Simulation summary

When the reaction of adsorbed NH3 with adsorbed Cl to form adsorbed NH2 and adsorbed HCl on the Si-terminated (111) facet of CoSi2 is calculated with harmonic transition-state theory on RPBE//rev-vdW-DF2 (remark: a lower minimum lies just before the saddle), the log10 of the forward rate constant in s⁻¹ (200 °C, per site at unit coverages) is 4.5, the log10 of the forward rate constant in s⁻¹ (300 °C, per site at unit coverages) is 6.0 and the log10 of the forward rate constant in s⁻¹ (400 °C, per site at unit coverages) is 7.1.
We ran harmonic transition-state theory on optB88-vdW//rev-vdW-DF2 on the dissociation step *CF3C(O)CO → *CF3CO + *CO on the (211) facet of Rh (remark: the same calculation in rev-vdW-DF2 missed its lab check on barriers) and found that its log10 of the forward rate constant in s⁻¹ (200 °C) is 8.3, its log10 of the forward rate constant in s⁻¹ (300 °C) is 9.1, its log10 of the forward rate constant in s⁻¹ (400 °C) is 9.7 and its log10 of the backward rate constant in s⁻¹ (300 °C, per site at unit coverages) is -1.8.
When Al(CH3)2Cl* dissociation to Al(CH3)2* + Cl* on the NiAl(110) surface exposing both Al and Ni is calculated with harmonic transition-state theory on RPBE//rev-vdW-DF2 (remark: the saddle has no imaginary mode on a rigid slab), the log10 of the forward rate constant in s⁻¹ (200 °C) is 9.8, the log10 of the forward rate constant in s⁻¹ (300 °C) is 10.4, the log10 of the forward rate constant in s⁻¹ (400 °C) is 10.8, the log10 of the backward rate constant in s⁻¹ (300 °C, per site at unit coverages) is 11.6 and the log10 of the reaction probability per collision from the gas (300 °C) is -5.2.
When Ta(NH3)Cl4* → TaCl4* + NH3* on the N-terminated ε-TaN(10-11) surface is calculated with harmonic transition-state theory on RPBE//rev-vdW-DF2, the log10 of the forward rate constant in s⁻¹ (200 °C) is 4.6, the log10 of the forward rate constant in s⁻¹ (300 °C) is 6.1, the log10 of the forward rate constant in s⁻¹ (400 °C) is 7.3 and the log10 of the backward rate constant in s⁻¹ (300 °C, per site at unit coverages) is -1.1.
We ran harmonic transition-state theory on RPBE//rev-vdW-DF2 on Al–I bond cleavage (Al(CH3CH(CH2)CH3)3I* → Al(CH3CH(CH2)CH3)3* + I*) on the Al/Sc termination of Al3Sc(111) (remark: an adsorbate has partly split) and found that its log10 of the forward rate constant in s⁻¹ (200 °C) is 12.0, its log10 of the forward rate constant in s⁻¹ (300 °C) is 12.1 and its log10 of the forward rate constant in s⁻¹ (400 °C) is 12.2.
When the reaction SiCl2OH* → SiCl2* + OH* on Si-terminated tetragonal WSi2(112) is calculated with harmonic transition-state theory on optB88-vdW//rev-vdW-DF2 (remark: the same calculation in rev-vdW-DF2 missed its lab check on barriers; no saddle, as the path falls straight to the products), the log10 of the forward rate constant in s⁻¹ (200 °C) is 13.0, the log10 of the forward rate constant in s⁻¹ (300 °C) is 13.0, the log10 of the forward rate constant in s⁻¹ (400 °C) is 13.0 and the log10 of the backward rate constant in s⁻¹ (300 °C, per site at unit coverages) is 10.7.
We ran harmonic transition-state theory on RPBE//rev-vdW-DF2 on Mo(NH)I2* → Mo(HI)NI* on the Mo/N-terminated β-Mo2N(001) surface (remark: the program warned about an electronic state; only an estimate, as no saddle converged; a reactant or product has no intact minimum) and found that its log10 of the forward rate constant in s⁻¹ (200 °C) is -12.3, its log10 of the forward rate constant in s⁻¹ (300 °C) is -7.8 and its log10 of the forward rate constant in s⁻¹ (400 °C) is -4.6.
When the reaction MoO2Br* → MoO2* + Br* on Mo(110) is calculated with harmonic transition-state theory on rev-vdW-DF2 (remark: this method missed its lab check on barriers; an earlier saddle may be higher), the log10 of the forward rate constant in s⁻¹ (200 °C) is 9.2, the log10 of the forward rate constant in s⁻¹ (300 °C) is 9.8, the log10 of the forward rate constant in s⁻¹ (400 °C) is 10.2 and the log10 of the backward rate constant in s⁻¹ (300 °C, per site at unit coverages) is 5.3.
We ran harmonic transition-state theory on optB88-vdW//rev-vdW-DF2 on NbF5* + Si* → NbF4* + SiF* on Si-terminated NbSi2(10-12) (remark: the same calculation in rev-vdW-DF2 missed its lab check on barriers) and found that its log10 of the forward rate constant in s⁻¹ (200 °C, per site at unit coverages) is 5.1, its log10 of the forward rate constant in s⁻¹ (300 °C, per site at unit coverages) is 6.5, its log10 of the forward rate constant in s⁻¹ (400 °C, per site at unit coverages) is 7.4 and its log10 of the backward rate constant in s⁻¹ (300 °C, per site at unit coverages) is -2.3.
When the reaction Al(CH3CH(CH2)CH3)(N(CH3)2)* → Al(CH3CH(CH2)CH3)* + N(CH3)2* on Al-terminated Al3Ti(110) is calculated with harmonic transition-state theory on rev-vdW-DF2 (remark: this method missed its lab check on barriers), the log10 of the forward rate constant in s⁻¹ (200 °C) is 4.6, the log10 of the forward rate constant in s⁻¹ (300 °C) is 6.1, the log10 of the forward rate constant in s⁻¹ (400 °C) is 7.2 and the log10 of the backward rate constant in s⁻¹ (300 °C, per site at unit coverages) is 8.1.
We ran harmonic transition-state theory on optB88-vdW//rev-vdW-DF2 on the reaction Hf(NH)Br* → HfNBr* + H* on Hf/N-terminated HfN(100) (remark: the same calculation in rev-vdW-DF2 missed its lab check on barriers; the program warned about an electronic state; the barrier may be too low, as DFT didn't follow the whole path) and found that its log10 of the forward rate constant in s⁻¹ (200 °C) is 1.7, its log10 of the forward rate constant in s⁻¹ (300 °C) is 3.6, its log10 of the forward rate constant in s⁻¹ (400 °C) is 5.0 and its log10 of the backward rate constant in s⁻¹ (300 °C, per site at unit coverages) is 5.8.
We ran harmonic transition-state theory on optB88-vdW//rev-vdW-DF2 on the *SiH2OCH(CH2N(CH3)2)(CH3) → *dmap + *SiH2 step on nickel (111) (dmap: 1-dimethylamino-2-propoxide) (remark: the same calculation in rev-vdW-DF2 missed its lab check on barriers) and found that its log10 of the forward rate constant in s⁻¹ (200 °C) is 4.4, its log10 of the forward rate constant in s⁻¹ (300 °C) is 5.9, its log10 of the forward rate constant in s⁻¹ (400 °C) is 7.0 and its log10 of the backward rate constant in s⁻¹ (300 °C, per site at unit coverages) is 6.9.
When the reaction SiH2Cl2* → SiHCl2* + H* on Si/Ti-terminated C54-TiSi2(131) (axes a < b < c) is calculated with harmonic transition-state theory on optB88-vdW//rev-vdW-DF2 (remark: the same calculation in rev-vdW-DF2 missed its lab check on barriers; it probably has a faster way to split), the log10 of the forward rate constant in s⁻¹ (200 °C) is 12.4, the log10 of the forward rate constant in s⁻¹ (300 °C) is 12.4, the log10 of the forward rate constant in s⁻¹ (400 °C) is 12.4, the log10 of the backward rate constant in s⁻¹ (300 °C, per site at unit coverages) is 7.8 and the log10 of the reaction probability per collision from the gas (300 °C) is 0.0.
We ran harmonic transition-state theory on optB88-vdW//rev-vdW-DF2 on the decomposition of surface-bound RuO2 to surface-bound RuO and O on Ru(0001) with 5.9 coadsorbed I atoms per nm² (periodic surface cell of 1.02 square nanometres) (remark: the same calculation in rev-vdW-DF2 missed its lab check on clean surfaces' barriers; the barrier may be too high, as the path starts above the reactants' lowest state) and found that its log10 of the forward rate constant in s⁻¹ (200 °C) is 9.4, its log10 of the forward rate constant in s⁻¹ (300 °C) is 10.0, its log10 of the forward rate constant in s⁻¹ (400 °C) is 10.4 and its log10 of the backward rate constant in s⁻¹ (300 °C, per site at unit coverages) is 5.0.
We ran harmonic transition-state theory on rev-vdW-DF2 on the reaction Pt(cyclo[CCHCHCHCH])* → Pt* + cyclo[CCHCHCHCH]* on Si-terminated PtSi(011) (axes b < a < c) (remark: this method missed its lab check on barriers; the saddle has no imaginary mode on a rigid slab) and found that its log10 of the forward rate constant in s⁻¹ (200 °C) is 3.8, its log10 of the forward rate constant in s⁻¹ (300 °C) is 5.5, its log10 of the forward rate constant in s⁻¹ (400 °C) is 6.6 and its log10 of the backward rate constant in s⁻¹ (300 °C, per site at unit coverages) is 9.8.
We ran harmonic transition-state theory on r2SCAN+rVV10//rev-vdW-DF2 on AlH2(N(CH3)3)* → AlH2* + N(CH3)3* on the Al-terminated RuAl(100) surface (remark: the same calculation in rev-vdW-DF2 missed its lab check on barriers; the barrier may be too low, as DFT didn't follow the whole path) and found that its log10 of the forward rate constant in s⁻¹ (200 °C) is 4.1, its log10 of the forward rate constant in s⁻¹ (300 °C) is 5.7, its log10 of the forward rate constant in s⁻¹ (400 °C) is 6.8 and its log10 of the backward rate constant in s⁻¹ (300 °C, per site at unit coverages) is 5.7.
When the reaction CH2C(CH)N* → CH2CN* + CH* on Si-terminated TaSi2(10-12) is calculated with harmonic transition-state theory on r2SCAN+rVV10//rev-vdW-DF2 (remark: the same calculation in rev-vdW-DF2 missed its lab check on barriers), the log10 of the forward rate constant in s⁻¹ (200 °C) is 6.0, the log10 of the forward rate constant in s⁻¹ (300 °C) is 7.3, the log10 of the forward rate constant in s⁻¹ (400 °C) is 8.2 and the log10 of the backward rate constant in s⁻¹ (300 °C, per site at unit coverages) is 9.0.
We ran harmonic transition-state theory on RPBE//rev-vdW-DF2 on the reaction of Al(C2H5)* with H* forming Al* and C2H6* on Al/Co-terminated CoAl(110) and found that its log10 of the forward rate constant in s⁻¹ (200 °C, per site at unit coverages) is -8.8, its log10 of the forward rate constant in s⁻¹ (300 °C, per site at unit coverages) is -5.0, its log10 of the forward rate constant in s⁻¹ (400 °C, per site at unit coverages) is -2.3 and its log10 of the backward rate constant in s⁻¹ (300 °C, per site at unit coverages) is 2.8.
When the reaction Al(CH3CH(CH2)CH3)(hfac)* → Al(hfac)* + CH3CH(CH2)CH3* on Al-terminated θ-CuAl2(001) (hfac: hexafluoroacetylacetonate) is calculated with harmonic transition-state theory on optB88-vdW//rev-vdW-DF2 (remark: the same calculation in rev-vdW-DF2 missed its lab check on barriers), the log10 of the forward rate constant in s⁻¹ (200 °C) is 0.1, the log10 of the forward rate constant in s⁻¹ (300 °C) is 2.4, the log10 of the forward rate constant in s⁻¹ (400 °C) is 4.0 and the log10 of the backward rate constant in s⁻¹ (300 °C, per site at unit coverages) is 10.5.
When the reaction Mo((CH3)3CN)* → Mo* + (CH3)3CN* on Si-terminated tetragonal MoSi2(112) is calculated with harmonic transition-state theory on RPBE//rev-vdW-DF2 (remark: a much lower path may exist), the log10 of the forward rate constant in s⁻¹ (200 °C) is -7.7, the log10 of the forward rate constant in s⁻¹ (300 °C) is -4.2, the log10 of the forward rate constant in s⁻¹ (400 °C) is -1.7 and the log10 of the backward rate constant in s⁻¹ (300 °C, per site at unit coverages) is 2.1.
When the decomposition of adsorbed IrO(acac) to adsorbed Ir(acac) and an adsorbed O atom on Ir(111) (acac: acetylacetonate) is calculated with harmonic transition-state theory on optB88-vdW//rev-vdW-DF2 (remark: the same calculation in rev-vdW-DF2 missed its lab check on barriers), the log10 of the forward rate constant in s⁻¹ (200 °C) is 6.8, the log10 of the forward rate constant in s⁻¹ (300 °C) is 8.0, the log10 of the forward rate constant in s⁻¹ (400 °C) is 8.8 and the log10 of the backward rate constant in s⁻¹ (300 °C, per site at unit coverages) is 9.0.
When the dissociation of adsorbed CH2C(O)CHC(CH2)O to adsorbed CH2CCHC(CH2)O and O on Sc/Si-terminated ScSi(010) (unit cell with c < a < b) is calculated with harmonic transition-state theory on rev-vdW-DF2 (remark: this method missed its lab check on barriers), the log10 of the forward rate constant in s⁻¹ (200 °C) is -3.8, the log10 of the forward rate constant in s⁻¹ (300 °C) is -0.9 and the log10 of the forward rate constant in s⁻¹ (400 °C) is 1.2.
When BO* → B* + O* on Si-terminated NiSi2(111) is calculated with harmonic transition-state theory on optB88-vdW//rev-vdW-DF2 (remark: the same calculation in rev-vdW-DF2 missed its lab check on barriers), the log10 of the forward rate constant in s⁻¹ (200 °C) is -9.8, the log10 of the forward rate constant in s⁻¹ (300 °C) is -5.8, the log10 of the forward rate constant in s⁻¹ (400 °C) is -3.0 and the log10 of the backward rate constant in s⁻¹ (300 °C, per site at unit coverages) is 8.3.
When scission of AlH(CH3)2Br* into AlH(CH3)2* and Br* on γ-TiAl(110) terminated by Al is calculated with harmonic transition-state theory on r2SCAN+rVV10//rev-vdW-DF2 (remark: the same calculation in rev-vdW-DF2 missed its lab check on barriers; a bond is so stretched that an adsorbate may be little more than its pieces; the barrier may be far too high, as the path may not begin at the reactant's lowest pose; an earlier saddle may be higher; the slab's lower magnetic state isn't used), the log10 of the forward rate constant in s⁻¹ (200 °C) is 5.5, the log10 of the forward rate constant in s⁻¹ (300 °C) is 6.8 and the log10 of the forward rate constant in s⁻¹ (400 °C) is 7.8.
When the surface step HCHO(ads) → HCO(ads) + H(ads) on CsCl-structured RuSi(110) with mixed Ru/Si termination is calculated with harmonic transition-state theory on optB88-vdW//rev-vdW-DF2 (remark: the same calculation in rev-vdW-DF2 missed its lab check on barriers), the log10 of the forward rate constant in s⁻¹ (200 °C) is 6.7, the log10 of the forward rate constant in s⁻¹ (300 °C) is 7.8, the log10 of the forward rate constant in s⁻¹ (400 °C) is 8.5, the log10 of the backward rate constant in s⁻¹ (300 °C, per site at unit coverages) is 8.3 and the log10 of the reaction probability per collision from the gas (300 °C) is -1.0.
We ran harmonic transition-state theory on RPBE//rev-vdW-DF2 on Ta(C2H5)Br4* → Ta(C2H4)Br4* + H* on the Al-terminated Al3Ta(110) surface (remark: the barrier may be too low, as DFT didn't follow the whole path) and found that its log10 of the forward rate constant in s⁻¹ (200 °C) is 5.8, its log10 of the forward rate constant in s⁻¹ (300 °C) is 7.0, its log10 of the forward rate constant in s⁻¹ (400 °C) is 7.8 and its log10 of the backward rate constant in s⁻¹ (300 °C, per site at unit coverages) is 11.3.
When the dissociation step *CH3CH → *CH3 + *CH on the (110) facet of W is calculated with harmonic transition-state theory on optB88-vdW//rev-vdW-DF2 (remark: the same calculation in rev-vdW-DF2 missed its lab check on barriers), the log10 of the forward rate constant in s⁻¹ (200 °C) is 4.7, the log10 of the forward rate constant in s⁻¹ (300 °C) is 6.3, the log10 of the forward rate constant in s⁻¹ (400 °C) is 7.4 and the log10 of the backward rate constant in s⁻¹ (300 °C, per site at unit coverages) is -3.2.
When the reaction RhCl3* + Si* → RhCl2* + SiCl* on Si-terminated MnP-type RhSi(011) (axes b < a < c) is calculated with harmonic transition-state theory on rev-vdW-DF2 (remark: this method missed its lab check on barriers; the saddle has no imaginary mode on a rigid slab; the barrier may be too low, as DFT didn't follow the whole path), the log10 of the forward rate constant in s⁻¹ (200 °C, per site at unit coverages) is 10.5, the log10 of the forward rate constant in s⁻¹ (300 °C, per site at unit coverages) is 10.9, the log10 of the forward rate constant in s⁻¹ (400 °C, per site at unit coverages) is 11.2 and the log10 of the backward rate constant in s⁻¹ (300 °C, per site at unit coverages) is 6.0.
We ran harmonic transition-state theory on r2SCAN+rVV10//rev-vdW-DF2 on ethylcyclopentadienyl dissociation to cyclo[C(CHCH3)CHCHCHCH] + H (all species adsorbed on Co(0001)) (remark: the same calculation in rev-vdW-DF2 missed its lab check on barriers) and found that its log10 of the forward rate constant in s⁻¹ (200 °C) is 8.4, its log10 of the forward rate constant in s⁻¹ (300 °C) is 9.2, its log10 of the forward rate constant in s⁻¹ (400 °C) is 9.7 and its log10 of the backward rate constant in s⁻¹ (300 °C, per site at unit coverages) is 7.7.